orthorhombic NiCoSi2 (Pmn2_1), Sb on the Si site (site 2 of 2), doped with 25% antimony, biaxially strained by -1.5% in the ordered crystal's own (100) plane / DFT-LDA / N(E) within ~0.4 eV of E_F: 0.326 states/eV per atom
monoclinic SnSi5Ge5C (Pm) / DFT-LDA / N(E) within ~0.4 eV of E_F: 0.125 states/eV per atom
tetragonal Al3NiPtIr (P4mm) / DFT (PBE) / N(E) within ~0.4 eV of E_F: 0.336 states/eV per atom
ZrTiN2 (P2/m), Hf substituting for Zr (site 3 of 3), 25% Hf / r2SCAN+rVV10+SOC / N(E) within ~0.4 eV of E_F: 0.366 states/eV per atom
rhombohedral Hf2YB6 (R-3m) / DFT (PBEsol) / N(E) within ~0.4 eV of E_F: 0.172 states/eV per atom / Hill-averaged shear modulus G_H: 224.7 GPa / Young's modulus (Voigt–Reuss–Hill average): 508.5 GPa / maximum zone-centre phonon frequency ω_max of the modelled cell: 790.6 cm⁻¹ / E_mix (ref. YB2 and HfB2, both P6/mmm): 19.78 meV/atom / Poisson's ratio (Hill): 0.132
orthorhombic Cu2SrSb2 (Cmme), Mn on the Cu site (4-fold site), on 1 of 12 sublattice sites / DFT (PBEsol) / N(E) within ~0.4 eV of E_F: 0.265 states/eV per atom / spin polarisation near the Fermi level: 9.77 % / net μ_spin per cell: 3.632 μB / largest single-site spin moment (m_max): 3.436 μB
trigonal Mo3WN4 (P3m1), O on the N site (site 8 of 8), dopant: O, 4.17% / DFT-LDA / N(E) within ~0.4 eV of E_F: 0.414 states/eV per atom
rhombohedral Hg2STe (R3m) / DFT (PBEsol) / N(E) within ~0.4 eV of E_F: 0.095 states/eV per atom
TiMo3CN3 (P3m1) / revTPSS / N(E) within ~0.4 eV of E_F: 0.491 states/eV per atom
monoclinic Cu3Co2IrMoW (Pm) / DFT (r2SCAN) / N(E) within ~0.4 eV of E_F: 0.822 states/eV per atom / E_mix (ref. WMoIrCo5 and WMoIrCu5, both Amm2): 59.09 meV/atom
orthorhombic Al4NAs2Sb (Pmm2), Si on the As site (site 1 of 2), on 1 of 8 sublattice sites / DFT-LDA / N(E) within ~0.4 eV of E_F: 0.122 states/eV per atom
C15 Ir2Sc (Fd-3m), Ti on the Sc site, on 1 of 8 sublattice sites / DFT (PBE) / N(E) within ~0.4 eV of E_F: 0.819 states/eV per atom
tetragonal ZnCdO2 (P4/mmm), neutral Zn-on-Cd antisite, 32-atom simulation cell / DFT-LDA (remark: doubtful) / N(E) within ~0.4 eV of E_F: 0.040 states/eV per atom
hexagonal Au10SrRb (P6/mmm) / DFT-LDA (remark: doubtful) / N(E) within ~0.4 eV of E_F: 0.317 states/eV per atom / E_mix (ref. RbAu5 and SrAu5, both P6/mmm): 5.777 meV/atom
Cu2SSe (P3m1), Sb substituting for Se (site 3 of 3), 16.7% Sb / PBE+SOC / N(E) within ~0.4 eV of E_F: 0.346 states/eV per atom
BaTaO3 (R-3m), La substituting for Ta, under -2% of biaxial strain in the (111) plane, 25% La / DFT (r2SCAN) / N(E) within ~0.4 eV of E_F: 0.272 states/eV per atom
cubic SnCu4N4 (P-43m), S on the N site, on 1 of 16 sublattice sites / DFT-LDA / N(E) within ~0.4 eV of E_F: 0.686 states/eV per atom
monoclinic Sn3TiS4Te3Se (Cm) / DFT (PBEsol) / N(E) within ~0.4 eV of E_F: 0.326 states/eV per atom / E_mix (ref. TiSn3S4Te4 and TiSn3S4Se4, both R3m): -11.48 meV/atom
hexagonal iron telluride / DFT (PBEsol) / N(E) within ~0.4 eV of E_F: 0.916 states/eV per atom / spin polarisation near the Fermi level: -20.71 % / largest single-site spin moment (m_max): 1.540 μB; vs expt.: FeTe (P4/nmm): ordered moment = 2 μB (for Fe, approximate value, slight excess Fe, neutron diffraction)
orthorhombic SnVNb2 (Ama2) / DFT-LDA (remark: doubtful) / N(E) within ~0.4 eV of E_F: 1.147 states/eV per atom
trigonal Hf2SeTe3 (P3m1), Cl on the Se site, on 1 of 4 sublattice sites / optB88-vdW / N(E) within ~0.4 eV of E_F: 0.424 states/eV per atom
Y2AlSi2 (C2/m), neutral Al-on-Y antisite, 35-atom cell / r2SCAN+SOC / N(E) within ~0.4 eV of E_F: 0.392 states/eV per atom
monoclinic Ta2ZrHfSe8 (P2/m), As on the Se site (next to 2 Hf and 1 Ta), dopant: As, 12.5% / rev-vdW-DF2 / N(E) within ~0.4 eV of E_F: 0.359 states/eV per atom
tetragonal WGeSi (I4mm), Ga on the Ge site, on 1 of 9 sublattice sites / DFT (PBEsol) / N(E) within ~0.4 eV of E_F: 0.213 states/eV per atom